With PBEsol, we obtain for YCsTe<sub>2</sub> (P6<sub>3</sub>/mmc) (on the lattice of CsLaTe2) a computed band gap of 1.5 eV.
Calculations on CdZnCa<sub>4</sub>As<sub>4</sub> (Cm) with DD-r2SCANH yield a computed band gap of 1.8 eV.